Simulation summary

crystal	space group	case	method	electronic density of states near the Fermi level (within about 0.2 eV) [states/eV per atom]
Y$_4$Sc$_3$(101) surface	#139	thickness t = 10.2 Å	r²SCAN	1.629